Simulation summary

At the transition-state theory with Eckart tunneling on PBE0-D3(BJ)//ωB97X-D3(BJ) level, the gas-phase oxidative addition NbCp(CO)3 + NH3 → NbH(NH2)Cp(CO)3 (remark: the same calculation in ωB97M-V missed its lab check on rates; may be far slower at low pressure) shows a log10 of the rate constant in cm³ molecule⁻¹ s⁻¹ (100 °C, high-pressure limit) of -17.7, a log10 of the rate constant in cm³ molecule⁻¹ s⁻¹ (200 °C, high-pressure limit) of -16.9, a log10 of the rate constant in cm³ molecule⁻¹ s⁻¹ (300 °C, high-pressure limit) of -16.3 and a log10 of the rate constant in cm³ molecule⁻¹ s⁻¹ (400 °C, high-pressure limit) of -15.9.